DFT results

PBEsol predicts that the SrGa$_{5}$(11$\bar{2}$0) surface in P6/mmm (9.1-Å-thick slab) has a work function of 3.46 eV.